According to DFT-r2SCAN, an O atom (bonded to 1 In and 2 Ga; 3.13 Å from the defect) at an O vacancy holding two H (charge +2; as one H on metal and a hydroxyl; the missing O was bonded to 2 In and 2 Zn; nearest metals In at 2.0 Å, In at 2.2 Å, Zn at 2.2 Å, Zn at 2.3 Å and Ga at 3.4 Å) in low-density amorphous structure of InGaZnO$_{4}$ at 5.24 grams per cubic centimetre (remark: not checked against measurements; a learned potential made the glass; without the cell's charged background, about 0.2 eV higher per unit of positive charge; with the core hole its sign may differ) has an initial-state O 1s core-level binding energy shift relative to the O average in the defect-free film of 0.10 eV and an initial-state ΔBE(O 1s) vs. the same atom without the defect of 0.08 eV.